We ran LDA on ordered Ge0.5Si0.5O2(110) in #20 (film 15.2 angstroms in thickness) (remark: doubtful: it includes the strain energy of another functional's geometry) and found that its γ_surf is 0.92 J m-2.
When N substituting for O in NbOCl3 in P-421m (12.5% N) is calculated with rev-vdW-DF2, the total magnetic moment per cell is 0.999 μ_B and the maximum spin magnetic moment on a single atom is 0.434 μ_B.